{"formula": "Co", "sg": "Fm-3m", "case": "Cu-O pair (Cu on Co's site and interstitial O), 108-site supercell, 2.00 Å apart, sharing 4 host neighbours, O beside 5 Co", "xc": "r²SCAN", "minimum O-Co distance [Å]": 1.88}
{"formula": "single Cu adatom on a 2-ML pseudomorphic Zn film on Cu(100)", "xc": "PBEsol", "remark": "not checked against measurements; the adatom is metastable, as it's lower once it enters or rearranges the surface; it may sink or react before it hops; the adatom is partly embedded, or the surface buckles under it; probably depends on the cell's size; the added element's arrangement is assumed", "ΔE_hop, easy direction [eV]": 0.207}
{"formula": "InP", "case": "Si–vacancy complex (SiIn–VP), minimum-energy configuration at every charge state", "xc": "HSE06", "algebraically smallest eigenvalue of Pij, the elastic dipole tensor, in the 0 charge state (positive if the crystal expands) [eV]": -20.0, "intermediate principal elastic dipole component, charge 0 (sign convention: positive = expansive) [eV]": -12.4, "largest eigenvalue of the defect force-dipole tensor at charge 0 (positive when the defect expands the lattice) [eV]": -1.5}
{"formula": "amorphous mixed oxide of indium, gallium and zinc in the atomic proportions 1:1:2", "case": "O atom (bonded to 1 In, 1 Ga and 1 Zn; to 1 In, 1 Ga and 2 Zn without the defect; 2.45 Å from the defect) at an O vacancy (charge +2; the missing O was bonded to 2 In, 1 Ga and 1 Zn; nearest metals In at 2.3 Å, Zn at 2.5 Å, Ga at 2.8 Å, In at 2.8 Å and Ga at 3.0 Å)", "xc": "r²SCAN", "remark": "not checked against measurements; a learned potential made the glass; without the cell's charged background, about 0.2 eV higher per unit of positive charge; with the core hole its sign may differ", "initial-state O 1s binding energy relative to the average for oxygen in the defect-free film [eV]": 0.54, "initial-state O 1s core-level binding energy shift relative to the same atom in the defect-free structure [eV]": 0.23}
{"formula": "amorphous mixed oxide of indium, gallium and zinc in the atomic proportions 2:3:1", "case": "O atom (bonded to 2 In and 1 Zn at 1.96 to 2.15 Å), quenched structure 3, no defects", "xc": "HSE06 on r2SCAN geometries", "remark": "such values missed their lab check; a learned potential made the glass; the sign means little, as η is near 1", "¹⁷O QCC (C_Q) [MHz]": 3.10}
{"formula": "reaction H2* + Cl* → HCl* + H* on Si-terminated CoSi2(111) precovered with 9.9 Cl per nm²", "case": "1.12 nm² surface supercell", "xc": "rev-vdW-DF2", "remark": "not checked against measurements; the surface itself rearranges; the layer rearranges into a lower form than its reference; the layer has a lower arrangement that the search missed; may include a further rebuilding of the surface", "reaction energy at infinite separation of the adsorbed species [eV]": -0.11}
{"formula": "gas-phase oxidative addition RhCp(CO) + GeH4 → RhH(GeH3)Cp(CO)", "xc": "PBE0-D3(BJ)//ωB97X-D3(BJ)", "remark": "the same calculation in ωB97M-V missed its lab check on transition metals' reaction enthalpies", "ΔH_rxn at 298 K [kJ/mol]": -209.9}
{"formula": "an extra Ar atom in amorphous Ta2N", "case": "mean over cells, without zero-point energy", "xc": "r²SCAN", "remark": "not checked against measurements; the chain of hops may not join up in DFT; leaves out a cell with no converged saddle; for H in metallic glasses such barriers are mostly above the measured ones; a learned potential made the glass", "activation energy for argon permeation per atom, relative to the gas [eV]": 9.18}